Computed values

Q: What does HSE06 give for the (11-20) Nd3CuSnS7 surface (No. 173) (outermost layer half a layer of Cu2Sn2S2, subsurface 2 S, from the bulk band edges) (remark: 4f levels left out)?
A: The ionization energy is 6.18 eV.

Task: estimate the HSE06 result for the (10-11) Ba2H3I surface (No. 164) (outermost layer half a layer of H, subsurface H and Ba2I, from the bulk band edges).
Answer: ionization energy 4.53 eV

Task: estimate the r2SCAN result for the (110) BaSn2O3 surface (No. 15) (outermost layer O, subsurface 2 Sn, O and Ba2O2, from the bulk band edges).
Answer: ionization energy 4.46 eV

Q: What does r2SCAN+rVV10 give for the (01-11) Mg3BiSb surface (No. 156) (outermost layer Sb, subsurface Mg, from the bulk band edges)?
A: The ionization energy is 5.04 eV.

Q: What does r2SCAN+U give for the (111) surface of Cs3Co(NO2)6 (Fm-3) (ending in half a plane of Cs over 3 O, from the bulk band edges)?
A: The ionization energy is 5.43 eV.

Task: estimate the r2SCAN+rVV10 result for the (11-20) HgGa4As4Se surface (No. 160) (outermost layer HgGa4As4Se, subsurface HgGa4As4Se, from the bulk band edges).
Answer: ionization energy 5.15 eV

Task: estimate the r2SCAN+rVV10 result for the (102) Ba2GdCl7 surface (No. 14) (outermost layer 2 Cl, subsurface Cl, from the bulk band edges).
Answer: ionization energy 7.68 eV

Q: What does HSE06 give for the (110) A-site-ordered perovskite SrCu3Sn4O12 surface (outermost layer 2 O, subsurface O, from the bulk band edges)?
A: The ionization energy is 7.40 eV.

Q: What does r2SCAN give for the (010) AgAsS surface (No. 62) (outermost layer AgAsS, subsurface AgAsS, from the bulk band edges)?
A: The ionization energy is 5.01 eV.

Task: estimate the HSE06 result for the (110) KCuO2 surface (No. 63) (outermost layer K, subsurface 2 O, from the bulk band edges).
Answer: ionization energy 5.01 eV

Task: estimate the r2SCAN result for the (10-11) ordered MgSe0.5S0.5 surface (No. 166) (outermost layer half a layer of S, subsurface Mg, from the bulk band edges).
Answer: ionization energy 6.07 eV

Task: estimate the HSE06 result for the (11-20) Mg2ScTaO6 surface (No. 146) (outermost layer O, subsurface O and O, from the bulk band edges).
Answer: ionization energy 8.21 eV

Task: estimate the HSE06 result for the (101) Al4CON2 surface (No. 121) (outermost layer half a layer of O, subsurface Al, from the bulk band edges).
Answer: ionization energy 5.84 eV

Q: What does r2SCAN give for the (112) Ba3Sc2O5S surface (No. 123) (outermost layer Sc, subsurface Ba, from the bulk band edges)?
A: The ionization energy is 2.90 eV.

Q: What does HSE06 give for the (110) Mn5O8 surface (No. 12) (outermost layer O, subsurface O and Mn, from the bulk band edges)?
A: The ionization energy is 6.95 eV.

Q: What does r2SCAN give for the (001) surface of K2U3O8(IO3)4 (P-1) (ending in OI (out of O3I) over 2 O (out of O3I) and I, from the bulk band edges)?
A: The ionization energy is 5.76 eV.